Simulation summary

TaNb2Ge6 [C222], Zr substituting for Ta, 1 in 4 | r2SCAN | cell parameter a: 4.991 Å | b lattice parameter: 8.640 Å | lattice parameter c: 6.791 Å | ⟨d⟩ from the doped site to its 10 NNs: 2.834 Å | relative change in volume per atom: 0.949 %
BaZnAl3 [I4mm] | r2SCAN | cell parameter a: 4.434 Å | lattice parameter c: 11.55 Å
chalcopyrite AgAlS2 [I-42d], Lu substituting for Ag, 1 in 8 | PBEsol | cell parameter a: 5.674 Å | lattice parameter c: 10.46 Å | ⟨d⟩ from the doped site to its 4 NNs: 2.572 Å | relative change in volume per atom: 1.737 %
Li3MgAl4 [P-4m2], point defect Ag_Li (14-fold site), 1 in every 12 substituted | PBEsol | cell parameter a: 4.229 Å | lattice parameter c: 7.502 Å | relative change in volume per atom: 0.594 %
zinc-blende GaN [F-43m], point defect Se_Ga, 1 in every 16 substituted | HSE06 | cell parameter a: 4.532 Å | ⟨d⟩ from the doped site to its 4 NNs: 2.192 Å | relative change in volume per atom: 2.292 %
Rh7Ga [Fm-3m], In substituting for Ga, 1 in 4 | r2SCAN | cell parameter a: 7.626 Å | ⟨d⟩ from the doped site to its 12 NNs: 2.746 Å | relative change in volume per atom: 1.143 %
Cu2Ga2S3Te [C2], P substituting for S (site 1 of 2), 1 in 12 | r2SCAN | cell parameter a: 12.22 Å | b lattice parameter: 5.458 Å | lattice parameter c: 5.500 Å | ⟨d⟩ from the doped site to its 4 NNs: 2.268 Å | relative change in volume per atom: 0.049 %
Y2CuTe [P2_1/m], point defect Li_Cu, 1 in every 8 substituted | r2SCAN | cell parameter a: 4.128 Å | b lattice parameter: 4.371 Å | lattice parameter c: 11.67 Å | ⟨d⟩ from the doped site to its 9 NNs: 3.071 Å | relative change in volume per atom: 1.415 %